1. InAu2AsS4 (P1): PET-OMat-S+D3(BJ) (machine-learned potential) formation energy from the elements -0.18 eV per atom
2. Y2Hf2Ru3Ir (I4mm): OFR2 (remark: doubtful: it includes the strain energy of another functional's geometry) formation energy from the elements -0.68 eV per atom
3. LaAgInGa2 (Imm2): BLYP formation energy from the elements -0.37 eV per atom
4. LiSi2P3 (Imm2): HSE06 formation energy from the elements -0.36 eV per atom
5. Cs2AuBi (Cmcm): HSE06 formation energy from the elements -0.49 eV per atom
6. Na4RaP2 (R-3m): PBEsol+SOC (remark: doubtful: it includes the strain energy of another functional's geometry) formation energy from the elements -0.47 eV per atom
7. Ag2SnSTe2 (Cmc21): LDA formation energy from the elements -0.06 eV per atom
8. Y2Ag3AuIn2 (P-4m2): HSE06 formation energy from the elements -0.53 eV per atom
9. RbSbTe2 (R-3m): r2SCAN formation energy from the elements -0.61 eV per atom
10. Na2CdZnP2 (P-6m2): LDA formation energy from the elements -0.31 eV per atom
11. BaLa3Pd (Pm-3m): TPSS formation energy from the elements -0.07 eV per atom
12. TaSi2 (Cmcm): PET-OMat-S (machine-learned potential) formation energy from the elements -0.28 eV per atom [expt.: TaSi2 (P6222): formation enthalpy = -116 kJ/mol (298 K)]
13. LiLa2CuO2S2 (P-4m2): r²SCAN+D4 formation energy from the elements -2.57 eV per atom
14. Ni6Au3ZnCu2 (C2/m): PET-OMat-S (machine-learned potential) formation energy from the elements 0.00 eV per atom
15. Ni2PtPd (P4/mmm): SOGGA formation energy from the elements -0.03 eV per atom
16. Ba2Cu2CoO2Se2 (I4/mmm): SCAN+rVV10 (remark: doubtful: it includes the strain energy of another functional's geometry) formation energy from the elements -1.51 eV per atom
17. CdHg2ZnTe4 (Cm): HSE06 formation energy from the elements -0.44 eV per atom
18. Cd2Mg2STe2Se (Amm2): rSCAN formation energy from the elements -0.95 eV per atom
19. MgZrSb (P4/nmm): MS-B86bl formation energy from the elements -0.58 eV per atom
20. InGa2B2As5 (R3m): PET-OMAD-S (machine-learned potential) formation energy from the elements 0.08 eV per atom
21. BaTa2Se6 (P-31m): HSE06 formation energy from the elements -1.11 eV per atom
22. HgSnAs2 (I-42d): HSE06 formation energy from the elements -0.08 eV per atom
23. MgZn3Se3Te (P3m1): HSE06 formation energy from the elements -0.92 eV per atom
24. CdHg6S7 (R3m): PBEsol formation energy from the elements -0.26 eV per atom
25. SrAlSi (P4/nmm): N12 formation energy from the elements -0.32 eV per atom
26. SrCd2O3 (Immm): SevenNet-0 (machine-learned potential) formation energy from the elements -1.56 eV per atom
27. Ti3In2Al (P4/mmm): HSE06 formation energy from the elements -0.30 eV per atom
28. GaIn3As2PSb (Cm): r2SCAN formation energy from the elements -0.32 eV per atom
29. V3Mo5 (P4/mmm): PBEsol formation energy from the elements -0.13 eV per atom
30. HfPdAgSn (F-43m): LAK formation energy from the elements -0.15 eV per atom
31. LaTi2CoPd (I4mm): RPA@r²SCAN formation energy from the elements -0.30 eV per atom
32. K2NaAg3Sb2 (R-3m): PBEsol formation energy from the elements -0.25 eV per atom